{"compound": "an extra In atom in organosilicate glass (SiCOH) with two methyl groups to three Si", "system": "charge +1, mean over cells' lowest sites", "method": "r²SCAN", "remark": "the glass is a bond-switching model", "net Bader charge of In [e]": 0.91, "M_tot [Bohr magnetons]": 0}
{"compound": "bixbyite indium oxide", "system": "magnesium–vacancy defect pair (Mg(In)–V(O)), charge state +1, at the In site coordinated by 6 O at 2.13–2.23 Å", "method": "r²SCAN", "In Bader charge (mean of 2 atoms, 3.3 Å from defect centre) [e]": 1.86, "net atomic charge from Bader analysis for one O atom 3.4 Å from the center of the defect [e]": -1.27, "net atomic charge from Bader analysis for one In atom 3.6 Å from the center of the defect [e]": 1.92, "net atomic charge from Bader analysis for one O atom 3.6 Å from the center of the defect [e]": -1.27, "net atomic charge from Bader analysis for one O atom 3.7 Å from the center of the defect [e]": -1.27, "net atomic charge from Bader analysis for one O atom 3.8 Å from the center of the defect [e]": -1.27}
{"compound": "silver", "space_group": "Fm-3m", "system": "Ag-site In at the energy barrier top for 1/6[11-2] shear on (111)", "method": "r²SCAN", "Bader charge on In at the site closest to the fault plane [e]": 0.45, "nearest-neighbour distance of In at the site closest to the fault plane [Å]": 2.863, "Bader charge on In in the bulk-like region far from the fault [e]": 0.46, "shortest bond length of In in the bulk-like region away from the fault [Å]": 2.924, "relaxation volume at a bulk-like site far from the fault plane [Å3]": 4.2}
{"compound": "zinc-blende InP", "space_group": "F-43m", "system": "N on P's site, charge 0, atom: In with 1 N at 2.25 Å and 3 P at 2.59 Å, 2.2 Å from the defect", "method": "r²SCAN", "ground-state q_Bader(In) [e]": 0.96, "change in In Bader charge relative to the perfect crystal [e]": 0.14}
{"compound": "CuAu-I ordered GaInAs₂", "space_group": "P-4m2", "system": "vacancy–hydrogen defect pair (V(In)–Hᵢ), alternating In and Ga (001) planes (real alloy largely random), charge state -2", "method": "r²SCAN", "In Bader charge (mean of 2 atoms, 4.0 Å from defect centre) [e]": 0.68, "Ga Bader charge (mean of 2 atoms, 4.2 Å from defect centre) [e]": 0.64, "net atomic charge from Bader analysis for one In atom 4.4 Å from the center of the defect [e]": 0.69, "Ga Bader charge (mean of 2 atoms, 4.6 Å from defect centre) [e]": 0.65}
{"compound": "bare amorphous InGaZnO₄ substrate", "system": "surface In atom (bonded to 4 O, and to N of the adsorbate; 1.1 Å below the adsorbate-free surface's top heavy atom) beside intact adsorbed Zr(NMe2)4, adsorption density 0.86 nm⁻²", "method": "r²SCAN on r²SCAN+rVV10 geometries", "remark": "one small patch, and a learned potential made the glass; partly dissociated, with a bond stretched by over 18%", "Bader atomic charge q(In) in the electronic ground state [e]": 1.82, "Bader atomic charge q(In) in the core-hole final state, hole charge counted [e]": 2.23}
{"compound": "SiO₂(0001) (α-quartz, 9.7 geminal silanols/nm²)", "system": "In atom (bonded to 3 C, and to O of the surface) of intact adsorbed InMe3, adsorption density 0.70 nm⁻²", "method": "r²SCAN on r²SCAN+rVV10 geometries", "Bader atomic charge q(In) in the electronic ground state [e]": 1.26, "Bader atomic charge q(In) in the core-hole final state, hole charge counted [e]": 1.63, "increase in the adsorbate's Bader electron population with the core hole (an overestimate of the charge transfer)": 0.10}
{"compound": "single In atom on freestanding 1H-MoSe₂ monolayer with an Se divacancy formed by removing the top and bottom Se atoms of one column", "system": "adatom at its binding site", "method": "r²SCAN+rVV10", "net Bader charge of In [e]": 0.48, "μ_In (Hirshfeld) [Bohr magnetons]": 0.01, "M_tot [Bohr magnetons]": 1, "r_min(In–Mo) [Å]": 3.32}
{"compound": "single In atom on freestanding 1T-ZrS₂ monolayer with two S vacancies at nearest sites on opposite faces", "system": "adatom at its binding site", "method": "r²SCAN+rVV10", "net Bader charge of In [e]": 0.38, "r_min(In–S) [Å]": 2.93, "r_min(In–Zr) [Å]": 3.40}
{"compound": "scandium trialuminide", "space_group": "Pm-3m", "system": "indium diffusion by exchange with a vacancy, occupying the Al lattice site, associated with a missing Al atom", "method": "r²SCAN", "Bader atomic charge of indium in the transition-state configuration [e]": -1.02, "μ(In) at the transition state [Bohr magnetons]": 0.0, "saddle-point relaxation volume [Å3]": 9.5, "shortest In–Sc separation in the transition-state geometry [Å]": 2.91, "shortest In–Al separation in the transition-state geometry [Å]": 2.91}
{"compound": "amorphous Si3N4 with 4.3 NH2 and 4.3 NH per nm²", "system": "In atom (bonded to 3 C, and to N of the surface) of intact adsorbed InMe3, coverage 0.86 per nm²", "method": "r²SCAN on r²SCAN+rVV10 geometries", "remark": "one small patch, and a learned potential made the glass; the surface is metastable, as it has a lower form; at best metastable, as a reacted form is lower", "Bader atomic charge q(In) in the electronic ground state [e]": 1.27, "Bader atomic charge q(In) in the core-hole final state, hole charge counted [e]": 1.62, "increase in the adsorbate's Bader electron population with the core hole (an overestimate of the charge transfer)": 0.16}
{"compound": "single interstitial In atom in a-Ru₅₀Ta₅₀", "system": "relaxed from the largest voids, site-averaged", "method": "r²SCAN", "remark": "a learned potential made the glass", "Bader charge of In at its equilibrium site [e]": 0.01, "Bader volume of In at rest [Å3]": 16.9, "μ(In) at the equilibrium site [Bohr magnetons]": 0.0, "separation of the indium atom from its closest neighbor in the relaxed state [Å]": 2.66}